DFT results

formula; system; theory; remark; (+/0) defect level below the bottom of the conduction band [eV]; (0/-) defect level below the bottom of the conduction band [eV]; (+/0) defect level above the top of the valence band [eV]; (0/-) defect level above the top of the valence band [eV]
N on O's site in amorphous InGaZnO4 of low density (4.75 g/cm³); at an O site originally bonded to Ga at 1.82 Å, In at 2.06 Å, In at 2.11 Å; DD-PBE0; "a learned potential made the glass; not checked against measurements, and a related check on crystals missed; a single hole may be bound too weakly; one site in one model"; 1.72; 0.93; 2.55; 3.34